[BEEF-vdW] Fe13Ge3 in Pm-3m, substitutional Ir on the Fe site (site 2 of 4), substitution level 1/26: average DOS within approximately ±0.4 eV of the Fermi level = 0.891 states/eV per atom, spin polarisation near the Fermi level = -31.92 %, net spin magnetic moment per cell = 55.39 Bohr magnetons, maximum spin magnetic moment on a single atom = 2.552 Bohr magnetons
[r2SCAN+SOC] NbTi4HfN6 in P4mm: average DOS within approximately ±0.4 eV of the Fermi level = 0.402 states/eV per atom
[PBEsol] IrWO5 in Amm2, neutral O vacancy (next to 1 Ir and 1 W), 28-atom cell: average DOS within approximately ±0.4 eV of the Fermi level = 0.308 states/eV per atom
[r2SCAN+SOC] Ba2CaReO6 in Fm-3m, La substituting for Ba, 1 in 8: average DOS within approximately ±0.4 eV of the Fermi level = 0.460 states/eV per atom
[r2SCAN] Co3RuGe3Si in R3, neutral Si antisite on the Ru site, periodic cell with 32 atoms: average DOS within approximately ±0.4 eV of the Fermi level = 0.394 states/eV per atom, spin polarisation near the Fermi level = -9.30 %, maximum spin magnetic moment on a single atom = 0.921 Bohr magnetons
[PBEsol] InVTiC in P-3m1, neutral Ti vacancy, periodic cell with 32 atoms: average DOS within approximately ±0.4 eV of the Fermi level = 0.621 states/eV per atom
[SG4] GaPd2LaMg in I-4m2, substitutional Ge on the Ga site, substitution level 1/5: average DOS within approximately ±0.4 eV of the Fermi level = 0.597 states/eV per atom
[r2SCAN+rVV10] BiAg2BaAs in P4/nmm, substitutional Sr on the Ba site, substitution level 1/8: average DOS within approximately ±0.4 eV of the Fermi level = 0.245 states/eV per atom
[PBEsol] AlGa4N2P3 in R3m, substitutional Si on the Ga site (site 3 of 4), substitution level 1/12 (remark: doubtful: it relaxed to a cell whose proportions differ from the given one's by over 8%): average DOS within approximately ±0.4 eV of the Fermi level = 0.170 states/eV per atom
[PBEsol] Mo4GaSe8 in F-43m, Fe substituting for Ga, 1 in 4: average DOS within approximately ±0.4 eV of the Fermi level = 0.583 states/eV per atom, spin polarisation near the Fermi level = 1.03 %, net spin magnetic moment per cell = 1.201 Bohr magnetons, maximum spin magnetic moment on a single atom = 3.164 Bohr magnetons
[vdW-DF3-opt2] β-niobium subcarbide, substitutional Si on the Nb site, substitution level 1/18: average DOS within approximately ±0.4 eV of the Fermi level = 0.458 states/eV per atom
[PBEsol] SnRh6Mg5 in C2/m: average DOS within approximately ±0.4 eV of the Fermi level = 0.504 states/eV per atom
[HISS] Hf2Ta2SSe7 in P3m1, neutral Ta interstitial, 36-atom cell: average DOS within approximately ±0.4 eV of the Fermi level = 0.396 states/eV per atom
[PBEsol] Al2Mn in Fddd, neutral Mn vacancy, periodic cell with 24 atoms: average DOS within approximately ±0.4 eV of the Fermi level = 0.604 states/eV per atom, spin polarisation near the Fermi level = -45.68 %, net spin magnetic moment per cell = 4.947 Bohr magnetons, maximum spin magnetic moment on a single atom = 1.969 Bohr magnetons
[SG4] Cu2Au13 in P-1, substitutional In on the Au site (site 6 of 7), substitution level 1/26: average DOS within approximately ±0.4 eV of the Fermi level = 0.287 states/eV per atom
[r2SCAN] Zn5AuPdMg in C2/m: average DOS within approximately ±0.4 eV of the Fermi level = 0.291 states/eV per atom